Computed values

Zr6O2N [Pnnm], (112) surface
functional: DFT (r2SCAN)
surface formation energy: 1.84 J/m2

La5Th8PuAm [P3m1]
functional: r2SCAN+rVV10
atomic volume: 32.4 Å^3/atom